When Zr₅Sn₄ in P6₃/mcm, No. 193 (at the r2SCAN equilibrium geometry) is calculated with r2SCAN + Boltzmann transport with a constant mean free path (remark: not checked against measurements), the [ρ(B) − ρ(0)]/ρ(0) (orbital, B ⊥ J, mean of three axes, Bλ = 100 T nm) is 5.2 %, the [ρ(B) − ρ(0)]/ρ(0) (orbital, B ⊥ J, mean of three axes, Bλ = 1000 T nm) is 93 %, the ordinary (orbital) longitudinal magnetoresistance averaged over three axes at a field–mean-free-path product of 100 T nm is 2.1 % and the ordinary (orbital) longitudinal magnetoresistance averaged over three axes at a field–mean-free-path product of 1000 T nm is 26 %.
When a Cl atom (in Cl2OW; bonded to W; one of 2 alike) of reacted WOCl4 (split into Cl2OW (on Si) and 2 × Cl (on Si)) on unpassivated silicon (100) in the p(2×2) tilted-dimer structure (coverage = 0.85/nm2) is calculated with r2SCAN ΔSCF on r2SCAN+rVV10 geometries (remark: its lab check passed, but had no case like this; other products may be lower; less sure, as electrons probably drifted into a level that the hole pulls down), the Cl 2p3/2 core-electron binding energy (CEBE) from the adsorbate-free substrate's vacuum level on a scale anchored to one measured line is 204.43 eV.
We ran vdW-DF2 on XeF₂ adsorbed on a bare NiAl(110) slab (coverage 1.08 per nm², reacted: split into Xe (unbound) and 2 × F (on Al), 2 Xe-F bonds opened) and found that its shortest F_ads–Al_surf bond distance is 1.89 Å.
We ran B2GP-PLYP-D3(BJ)//ωB97X-D3(BJ) on gaseous Me2SO2 (name: dimethyl sulfone) (remark: not checked against measurements; the ion is at best metastable) and found that its VDE (fragmented anion, loosely held together) is 2.84 eV.
When the reaction N-H* + HfCp(NMe2)3 → N-Hf(C5H5)(NMe2)2* + HNMe2 (HfCp(NMe2)3 = (cyclopentadienyl)tris(dimethylamido)hafnium) at a full inhibitor layer of benzotriazole (bound by benzotriazole + NH2* → C6H4N3* + NH3; 3.4 per nm²), less one molecule per cell, on amorphous Si3N4 with 4.3 NH2 and 4.3 NH per nm² (1.16 nm² cell, gas at 10 Pa) is calculated with transition-state theory on HSE06-D3(BJ)//r2SCAN+rVV10 (remark: not checked against measurements; its edge-sharing tetrahedra may be unusually reactive; one patch of a glass that a learned potential made; the slab has a lower form; with estimated vibrations), the log₁₀ of the net reaction rate per surface site (s⁻¹) at 150 °C, side reactions ignored is -15.3, the log₁₀ of the net reaction rate per surface site (s⁻¹) at 250 °C, side reactions ignored is -13.6 and the log₁₀ of the net reaction rate per surface site (s⁻¹) at 350 °C, side reactions ignored is -12.4.
We ran B3LYP-D4/C-PCM with 12 explicit outer waters on the monocation [Mn(C₂H₂N₃)(H₂O)₅]⁺ in water solution (octahedral, sextet, ligand bound by 1 ring N; ligand, in any protonation state: 1,2,4-triazole) and found that its avg. d(Mn–N_ring) is 2.188 Å, its average Mn–OH₂ bond length is 2.253 Å, its number of hydrogen bonds accepted from the solute by outer-shell water molecules is 9 and its number of H-bonds accepted from outer-shell waters is 5.
We ran r2SCAN+rVV10//rev-vdW-DF2 on the reaction MoCl4* + H* → MoCl3* + HCl* on Si-terminated hexagonal MoSi2(10-11) (remark: this method puts whole depositions too far uphill; the surface itself rearranges) and found that its energy change of the surface reaction, each species adsorbed on its own is 0.70 eV.
When a Si-on-O substitution (Si_O) in corundum (Al₂O₃) (μi = μi(pure element) for every species) is calculated with HSE06 (remark: not checked against measurements), the formation energy E_f of the defect with charge 0 for a Fermi level at the top of the valence band is 14.27 eV, the formation energy E_f of the defect with charge -1 for a Fermi level at the top of the valence band is 19.91 eV and the formation energy E_f of the defect with charge -2 for a Fermi level at the top of the valence band is 26.42 eV.
When Ge–Ge bond cleavage by water in the Ge cluster model GeF₃-GeH₃ in the aqueous phase (associative pathway in pure water, 3 extra explicit H2O) is calculated with LC-ωPBE-D3(BJ)/SMD//B3LYP-D4 (remark: this method missed its lab check), the Gibbs free energy of association of the separated reactants into the reactant complex at 25 °C is 28.3 kJ mol⁻¹, the Gibbs free energy of the first intermediate (adduct) relative to the separated reactants at 25 °C is 10.3 kJ mol⁻¹, the ΔG of the second intermediate vs. separated reactants (adduct, 25 °C) is 34.9 kJ mol⁻¹, the Gibbs energy of the third transition state relative to the separated reactants (Ge-Ge breaks and 2 H transfers, 25 °C) is 198.1 kJ/mol and the relative free energy of the product complex (PC) at 25 °C, with the sum of the isolated reactants set to zero is 16.2 kJ mol⁻¹.
We ran LAK on r2SCAN geometries on heavily doped InP (F-43m) with 3.12% substitution of In by Si ([Si] = 6.1×10²⁰ cm⁻³) (regular array of uncharged dopant atoms, r2SCAN+rVV10-optimized cell of the undoped host, spin-orbit effects omitted) (remark: not checked against measurements) and found that its number of free electrons donated by each dopant atom is 1.
We ran LAK ΔSCF on r2SCAN geometries on a Hf atom (bonded to 6 O at 2.01 to 2.30 Å and 1 N at 2.26 Å; bonded to the added N; 2.7 Å into the monoclinic HfO2(010) from the electrode's outer plane) at interstitial N (1.7 Å into the monoclinic HfO2(010) from the electrode's outer plane) in a stack of W(110)/monoclinic HfO₂(010)/W(110) with an excess of 5.6 O atoms nm⁻² (remark: atoms' shifts narrowly missed their lab check; one small model of the interface; atoms move off their sites; a final state screened by an electron from the metal, up to 1 eV under the poorly screened one; the shift's zero is unsure by a few tenths of an eV; the frozen core made Hf's shifts 21% too large in test molecules) and found that its binding-energy shift of the Hf 4f photoelectron line from its mean position in defect-free m-HfO₂(010) at 3–5.5 Å from the metal is -0.84 eV.
We ran r2SCAN+rVV10 on a 6-atom Au cluster on the bare m-HfO₂(1̄11) surface (most stable flat-lying geometry) (remark: the flat form isn't level) and found that its smallest Au-Au separation within the cluster is 2.53 Å, its shortest interatomic distance to O in the surface is 2.12 Å, its total Bader charge of the cluster is -0.24 e, its cluster net spin magnetic moment from Hirshfeld analysis is 0.0 μ_B and its cluster adhesion energy referenced to the unrelaxed gas-phase cluster in its supported shape (positive means bound) is 4.49 eV.
We ran HSE06 on r2SCAN+rVV10 geometries on wurtzite AlN containing 8.33 at.% gadolinium relative to total cations ((0001) thin film, in-plane biaxial strain +2%, one Al₄₄Gd₄N₄₈ quasirandom supercell, homogeneous ferroelectric switching along the path through the planar h-BN-like configuration) (remark: not checked against measurements) and found that its switching barrier Eb is 286.2 meV per formula unit.
When an antiparallel bilayer of SnS2 on GaS midway between AbbA BaC and AbbA CbA stacking (stacking listed bottom to top, anions in uppercase, layers strained to a common in-plane lattice constant) is calculated with rev-vdW-DF2 (remark: not checked against measurements), the electrostatic potential step Δφ across the slab (vacuum above minus below) is -50.4 mV.
When the reaction 2 NH* → NH2* + N* on N-terminated ε-TaN(10-11) is calculated with RPBE//rev-vdW-DF2 (remark: not checked against measurements), the energy change of the surface reaction, each species adsorbed on its own is 0.54 eV.
We ran HSE06 on r2SCAN geometries on a Ga atom (bonded to 4 O at 1.85 to 1.88 Å) in amorphous In-Ga-Zn-O (In:Ga:Zn = 1:3:6) (pristine structure from quench run 3) (remark: such values missed their lab check; a learned potential made the glass) and found that its ⁷¹Ga quadrupole coupling constant (C_Q) is 18.5 MHz.